At the r²SCAN+rVV10 level, zinc blende Al0.83Sc0.17N doped with 8.33% La on the cation sites (fully relaxed, single Al36Sc8La4N48 SQS) shows a volume per cation of 23.43 Å^3.

According to r²SCAN+rVV10, ZrO2:Te (Pca2₁, Te on 12.5% of cation sites) (stress-free boundary conditions, one quasirandom Zr28Te4O64 simulation cell, whole-cell polarization switching that swaps polar and spacer layers) has an average volume per cation in the transition-state structure of 35.06 Å^3 and a calculated bandgap (at the transition state) of 3.22 eV.

At the r²SCAN+rVV10 level, wurtzite-structure AlN with 4.17% of its cation sites occupied by Y (fully relaxed, single Al46Y2N48 SQS) shows a volume per cation of 21.26 Å^3, an axial ratio c/a of 1.597 and a mean internal coordinate u of 0.3825.

According to r²SCAN+rVV10, layered hexagonal (held flat) GaN with La on 8.33% of the cation sites (clamped to the wurtzite phase's (0001) plane at +2% biaxial strain, one quasi-random Ga44La4N48 cell) has a volume per cation of 23.85 Å^3, an axial ratio c/a of 1.514 and a mean biaxial stress (tension positive) of -6.3 GPa.